compound  case  theory  remark  quadrupole coupling C_Q of ¹⁷O [MHz]  field-gradient asymmetry η
a-InGaO (In:Ga = 1:5)  O atom (bonded to 1 In and 2 Ga; 3.10 Å from the defect) at interstitial H (charge -1; as a hydroxyl; nearest metals Ga at 2.5 Å, In at 2.7 Å, Ga at 2.7 Å, Ga at 2.9 Å and Ga at 2.9 Å)  r²SCAN  such values missed their lab check; a learned potential made the glass; metals trap two of the electrons, and in HSE06 such forms are almost never as stable as charge +1  4.95  0.42